Within r2SCAN+rVV10, tetragonal Ca4GeSe5 [I4] is found to have an isochoric specific heat at 298 K of 0.380 J/(g K). orthorhombic BiCuO3 [Pnma] was studied in r2SCAN, where its mean linear thermal expansion (1000 K) equals 8.3 ppm/K. orthorhombic calcium sulfosilicate (Ca5Si2O8(SO4)) [Pnma] (300 K) was studied in r2SCAN, where its lattice thermal conductivity (a) equals 1.3 W/(m K), its lattice thermal conductivity (b) equals 1.2 W/(m K) and its lattice thermal conductivity (c) equals 1.2 W/(m K). tetragonal KBa4Bi3O [I4/mcm] was studied in r2SCAN+rVV10, where its vibrational free energy (50 K) equals 17 meV/atom, its vibrational free energy (100 K) equals 8 meV/atom, its vibrational free energy (200 K) equals -25 meV/atom, its vibrational free energy (298 K) equals -70 meV/atom, its vibrational free energy (600 K) equals -250 meV/atom and its vibrational free energy (1000 K) equals -550 meV/atom.